Computed values

When a complex of Al incorporated on the Hf sublattice and Sc incorporated on the Hf sublattice in monoclinic hafnium dioxide is calculated with r²SCAN, the binding energy (positive if they attract) (Al_Hf(-1) + Sc_Hf(-1) → Al_Hf–Sc_Hf(-2)) is -0.10 eV.

When a complex of Ge incorporated on the Si sublattice and Mg incorporated on the Si sublattice in beta-trisilicon tetranitride is calculated with r²SCAN, the binding energy (positive if they attract) (Ge_Si(0) + Mg_Si(-1) → Ge_Si–Mg_Si(-1)) is -0.02 eV.

We ran HSE06 on C on Si's site next to interstitial K in α-quartz SiO2 (space group P3221) (remark: the host may rearrange around C_Si–K_i(-1); the host may rearrange around K_i(-1)) and found that its binding energy (positive if they attract) (C_Si(0) + K_i(-1) → C_Si–K_i(-1)) is 2.20 eV.

We ran PBE0 on a complex of Ge incorporated on the Zr sublattice and N incorporated on the O sublattice in monoclinic zirconium oxide (space group P2₁/c, no. 14) (remark: Ge_Zr–N_O(+5) has rearranged away from the named sites) and found that its binding energy (positive if they attract) (Ge_Zr(0) + N_O(+5) → Ge_Zr–N_O(+5)) is 1.61 eV.

When a complex of a C-on-Si antisite defect and F incorporated on the C sublattice in 4H-carborundum (space group P6₃mc, no. 186) is calculated with r²SCAN, the binding energy (positive if they attract) (C_Si(0) + F_C(+3) → C_Si–F_C(+3)) is 1.86 eV, the binding energy (positive if they attract) (C_Si(0) + F_C(+2) → C_Si–F_C(+2)) is 2.12 eV, the binding energy (positive if they attract) (C_Si(0) + F_C(+1) → C_Si–F_C(+1)) is 1.48 eV, the binding energy (positive if they attract) (C_Si(0) + F_C(0) → C_Si–F_C(0)) is 2.27 eV and the binding energy (positive if they attract) (C_Si(0) + F_C(-1) → C_Si–F_C(-1)) is 2.36 eV.

When a complex of F incorporated on the O sublattice and Ti incorporated on the Ga sublattice in β-gallia is calculated with PBE0, the binding energy (positive if they attract) (F_O(+1) + Ti_Ga(+1) → F_O–Ti_Ga(+2)) is -0.61 eV and the binding energy (positive if they attract) (F_O(+1) + Ti_Ga(0) → F_O–Ti_Ga(+1)) is 0.05 eV.

We ran HSE06 on a complex of Al incorporated on the Zn sublattice and N incorporated on the Se sublattice in zinc(II) selenide and found that its binding energy (positive if they attract) (Al_Zn(+1) + N_Se(-1) → Al_Zn–N_Se(0)) is 1.01 eV.

We ran HSE06 on a complex of Sc incorporated on the Ga sublattice and a missing N atom in gallium(III) nitride and found that its binding energy (positive if they attract) (Fermi level at the valence band's top) is -0.10 eV, its binding energy (positive if they attract) (Fermi level at mid-gap) is 0.10 eV, its binding energy (positive if they attract) (Fermi level at the conduction band's bottom) is 0.61 eV and its binding energy (positive if they attract) (between neutral defects) is 0.51 eV.

When an In-vacancy complex in germanium is calculated with r²SCAN, the binding energy (positive if they attract) (In_Ge(-1) + v_Ge(0) → In_Ge–v_Ge(-1)) is 1.34 eV, the binding energy (positive if they attract) (In_Ge(-1) + v_Ge(-1) → In_Ge–v_Ge(-2)) is 1.16 eV and the binding energy (positive if they attract) (In_Ge(-1) + v_Ge(-2) → In_Ge–v_Ge(-3)) is 0.95 eV.

When a complex of O incorporated on the S sublattice and Se incorporated on the S sublattice in molybdenite (molybdenum(IV) sulfide) (space group P6₃/mmc, no. 194) is calculated with HSE06, the binding energy (positive if they attract) (Fermi level at the valence band's top) is 0.02 eV, the binding energy (positive if they attract) (Fermi level at mid-gap) is 0.02 eV, the binding energy (positive if they attract) (Fermi level at the conduction band's bottom) is 0.02 eV and the binding energy (positive if they attract) (between neutral defects) is 0.02 eV.

We ran HSE06 on B on Si's site next to F on O's site in HfSiO4 (space group I41/amd) (remark: the host may rearrange around F_O(-1)) and found that its binding energy (positive if they attract) (Fermi level at the conduction band's bottom) is -0.35 eV.

When a complex of Sn incorporated on the In sublattice and an interstitial H atom in indium gallium zinc oxide (space group P2/m, no. 10) (ordered alloy phase) is calculated with PBE0, the binding energy (positive if they attract) (Sn_In(+1) + H_i(+1) → Sn_In–H_i(+2)) is -0.41 eV.